Crystal & Symmetry & Case & Theory & Remark & Result & experiment \\
\hline
In$_{4}$PAs$_{2}$Sb & P3m1, #156 & - & MACE-MPA-0+D3(BJ) (machine-learned potential) & - & C$_{44}$ 17.73 GPa; polycrystalline Poisson's ratio ν (Hill average) 0.338; H$_{V}$ (empirical estimate) 3.041 GPa; longitudinal sound velocity v$_{l}$ (polycrystalline) 3.913 km/s; polycrystalline transverse sound velocity 1.934 km/s; Debye temperature derived from elastic moduli 209.5 K & - \\
Mn2GaAl & Pmmm & spins ferromagnetic & r2SCAN & - & calculated VBM–CBM gap 0.00 eV & - \\
Be-Hg compound BeHg$_{2}$ & Amm2, #38 & - & TPSS & doubtful: it includes the strain energy of another functional's geometry & ΔH$_{f}$ 0.33 eV atom⁻¹ & - \\
sphalerite (zinc(II) sulfide) & - & 2 GPa & PBE & - & calculated minimum vertical band gap 2.133 eV & ZnS (sphalerite, F-43m) at ambient pressure: band gap = 3.6 eV (at Γ) \\
tungsten disulphide & - & ultrathin sheet, in-plane strain: +1%, biaxial & PBEsol & - & ionisation energy 5.78 eV & - \\
Cd$_{4}$Mn$_{2}$Se$_{3}$Te$_{3}$ & Pm, #6 & -3.6% biaxial strain parallel to (001), zero out-of-plane strain & HSE06 & - & net magnetic moment μ 0.83 μB/atom & - \\
BiSb$_{3}$Te$_{6}$ & - & ultrathin sheet & revPBE & - & ionisation energy 4.89 eV & - \\
RuNb$_{2}$CN$_{2}$ & C2/m, #12 & 8 GPa & SevenNet-l3i5 (machine-learned potential) & doubtful: it relaxed to a cell whose proportions differ from the given one's by over 8% & V/N 10.6 Å3/atom & - \\